Simulation summary

When a neutral Co_Zn center in ZnCo₃ (P4/mmm) (32-site supercell) is calculated with DFT (PBEsol), the D(E) averaged from about 0.4 eV below to about 0.4 eV above E_F is 1.089 states/eV per atom, the spin polarization near the Fermi level is -60.05 %, the cell spin magnetic moment is 37.25 μ_B and the maximum site-projected spin moment is 1.675 μ_B. When a neutral Al vacancy in Sr2MoAlO6 (Fm-3m) (40-atom cell) is calculated with DFT (r2SCAN), the D(E) averaged from about 0.4 eV below to about 0.4 eV above E_F is 0.141 states/eV per atom, the spin polarization near the Fermi level is 54.91 %, the cell spin magnetic moment is 0.996 μ_B and the maximum site-projected spin moment is 0.276 μ_B. When a neutral Cu interstitial in ScCu6O8 (Fm-3m) (60-atom cell) is calculated with hybrid DFT (HSE06), the D(E) averaged from about 0.4 eV below to about 0.4 eV above E_F is 0.323 states/eV per atom. We ran DFT (r2SCAN) on a neutral Zn_Mg center in Zn₃CoMg₂ (R-3m) (24-site supercell) and found that its D(E) averaged from about 0.4 eV below to about 0.4 eV above E_F is 0.442 states/eV per atom. We ran HSEsol on CuZrGe₂ (P4/nmm) and found that its D(E) averaged from about 0.4 eV below to about 0.4 eV above E_F is 0.307 states/eV per atom. When BV2 (P-3m1) is calculated with r2SCAN-L, the D(E) averaged from about 0.4 eV below to about 0.4 eV above E_F is 0.729 states/eV per atom. We ran DFT (PBEsol) on Sc₃GeN (Cmcm) and found that its D(E) averaged from about 0.4 eV below to about 0.4 eV above E_F is 0.707 states/eV per atom. When gamma-MoC (P-6m2) is calculated with r2SCAN+SOC, the D(E) averaged from about 0.4 eV below to about 0.4 eV above E_F is 0.215 states/eV per atom. When Pt substituting for Ni (12-fold site) in CeNi9Si2 (I41/amd) (1 in 18) is calculated with HSE03, the D(E) averaged from about 0.4 eV below to about 0.4 eV above E_F is 0.611 states/eV per atom. We ran r2SCAN-L on CuTiZr (P4/nmm) and found that its D(E) averaged from about 0.4 eV below to about 0.4 eV above E_F is 0.783 states/eV per atom. We ran TASK on a Ga_Si center in Ru₂GdSi₂ (I4/mmm) (dopant: Ga, 25%) and found that its D(E) averaged from about 0.4 eV below to about 0.4 eV above E_F is 0.442 states/eV per atom, its spin polarization near the Fermi level is 3.67 %, its cell spin magnetic moment is 14.73 μ_B and its maximum site-projected spin moment is 6.860 μ_B. We ran r2SCAN+rVV10+SOC on an Au_Zn center in ZnRh₄Zr₂Sc (R-3m) (site fraction 1/4) and found that its D(E) averaged from about 0.4 eV below to about 0.4 eV above E_F is 0.506 states/eV per atom. We ran rVV10 on NbSn4S6Se4 (P3m1) and found that its D(E) averaged from about 0.4 eV below to about 0.4 eV above E_F is 0.231 states/eV per atom. When a neutral v_Si center (site 1 of 3) in Ru₆GeSi₅ (Pmmm) (24-site supercell) is calculated with TASK, the D(E) averaged from about 0.4 eV below to about 0.4 eV above E_F is 0.276 states/eV per atom. When Ag2AuSn (Cmcm) is calculated with HSE12s, the D(E) averaged from about 0.4 eV below to about 0.4 eV above E_F is 0.226 states/eV per atom. We ran DFT-LDA on an As_Al center in AlTi₃C (Pm-3m) (dopant: As, 14.3%) and found that its D(E) averaged from about 0.4 eV below to about 0.4 eV above E_F is 0.787 states/eV per atom.